Q: What does DD-r²SCAN give for Rh at the Al position (RhAl) in sapphire (alumina) (total spin moment of 1 μB in the +1 charge state and 0 μB in the 0 charge state)?
A: The mass-weighted displacement ΔQ between charge states +1 and 0 is 0.84 amu^½ Å and the maximum displacement of any atom between the q = +1 and q = 0 geometries is 0.06 Å.